DFT results

r2SCAN+rVV10//rev-vdW-DF2 gives H2O2(ads) → OOH(ads) + H(ads) on Mo(110) at a N(CH3)2 precoverage of 4.5 nm⁻² (surface cell area 1.12 nm²) (remark: the same calculation in rev-vdW-DF2 missed its lab check on clean surfaces' barriers; the path may rise further; only an estimate, as no saddle converged; further bonds break past the saddle) an activation barrier from the adsorbed reactant of 0.15 eV, a reverse activation barrier from the separately adsorbed products of 0.51 eV and an energy of the transition state relative to the gas-phase reactant of -0.28 eV. rev-vdW-DF2 gives ring opening of adsorbed cyclo[C(CH3)(O)CHCCCH] to CH3C(O)CHCCCH* on Rh(100) (remark: this method missed its lab check) an activation barrier from the adsorbed reactant of 1.12 eV. RPBE//rev-vdW-DF2 predicts that the reaction Ir(EtCp)(chd)* → Ir(EtCp)* + chd* on Ir(111) precovered with 7.4 O per nm² (1.61 nm² cell, chd: 1,3-cyclohexadiene) (remark: includes a transfer of charge that depends on the cell, and is probably overstated; an adsorbed state may be short-lived; DFT didn't follow the whole path; the reactant is unbound in this method, so this means little) has an activation barrier from the adsorbed reactant of 1.99 eV. RPBE//rev-vdW-DF2 gives RuOF4(ads) → RuF4(ads) + O(ads) on Ru(0001) at a CO precoverage of 7.9 nm⁻² (surface cell area 1.02 nm²) an activation barrier from the adsorbed reactant of 0.14 eV, an energy of the transition state relative to the gas-phase reactant of -0.94 eV and an energy of the transition state less that on the clean surface, both relative to the gas of 2.00 eV.